Calculated properties

Compound; Symmetry; System; Functional; Remark; Result
Na5Li3HfO6; R3; -; DFT-PBEsol; -; "density 3.864 g/cm³; mean distance to the nearest neighbour 2.080 Å; lattice constant a 5.789 Å; lattice constant c 18.23 Å; mean distance from Li to its 4 nearest neighbours 2.108 Å; mean distance from Na to its 4 nearest neighbours 2.324 Å"
Co₂GeSi; P2₁; -; DFT-PBE; -; volume 11.7 Å³ per atom
SrIn2P2; P63/mmc; -; HSE06@PBE; -; "calculated widest gap near the Fermi level 0.813 eV; calculated gap between filled and empty levels 0.813 eV"
HfTi2N3; P-3m1; F substituting for N (next to 6 Ti), 1 in 12; DFT (LDA); doubtful: it includes the strain energy of another functional's geometry; substitution energy 0.29 eV
ZrTiO4; I41/a; (001) surface, 5.2 Å film; DFT-PBE; -; electron affinity 4.13 eV
(010)-oriented WMo₂ surface; C2/m; 6.6-Å-thick slab; DFT-PBEsol; -; surface energy 3.38 J/m²
InAlN₂; P3m1; Hᵢ (q = 0) defect, 36-atom host supercell; DFT-PBEsol; -; calculated gap between filled and empty levels 0.000 eV
WMoO₆; Pc; Wᵢ (q = 0) defect, 32-atom supercell, elemental reference states; DFT-r2SCAN; -; defect formation energy -0.27 eV
TiPtSTe3; Pm; -; PBE+D3(BJ); doubtful; density of states within about 0.2 eV of the Fermi level 0.207 states/eV per atom
4H-Ge; P63/mmc; (10-10) surface, 10.4 Å film, hydrogen-capped; r2SCAN+D3(BJ); doubtful: it includes the strain energy of another functional's geometry; surface energy relative to the bulk and H2 molecules 0.414 J/m²
L12 FeNi3; Pm-3m; -; PET-OMat-S (machine-learned potential); doubtful: the cell and its end members may not have kept one structure; energy of mixing from Ni and Fe in the Fm-3m structure -110.5 meV/atom
Sn₂PtSSe₅; Cm; 2D slab, N = 2 layers; r2SCAN+D3(BJ); -; cleavage energy 0.31 J/m²